DFT results

[HSE06] SnKSeS2 in #1 (remark: doubtful: it includes the strain energy of another functional's geometry): energy of mixing from KSnS3 and KSnSe3 in the P-1 structure = 8.160 meV/atom
[PET-OMat-S (machine-learned potential)] ZnAg2SiS4 in #31: shear modulus (Hill average) = 20.63 GPa, Young's modulus (Hill average) = 55.47 GPa, Poisson's ratio (Hill average) = 0.344, longitudinal speed of sound in a polycrystal = 4.514 km/s, transverse speed of sound in a polycrystal = 2.200 km/s, elastic Debye temperature = 265.5 K